First-principles data

Q: What does r²SCAN give for intermetallic LaAg$_{6}$Zn$_{6}$ (Immm, no. 71)?
A: The ΔH$_{f}$ is -0.18 eV per atom.

Task: estimate the r2SCAN+U result for PdPuO$_{4}$ (palladium plutonium oxide) (P2$_{1}$/c, no. 14).
Answer: ΔH$_{f}$ -1.92 eV per atom